With PET-OMat-S (machine-learned potential), we obtain for CdCo2Ge (Fm-3m, no. 225) a second-order elastic constant C11 of 166.8 GPa, a second-order elastic constant C12 of 130.1 GPa and a second-order elastic constant C44 of -10.06 GPa.